Computed values

Formula	Space group	Functional	Theoretical band gap Eg [eV]
CrAg3S4	P-43m	BLYP	0.00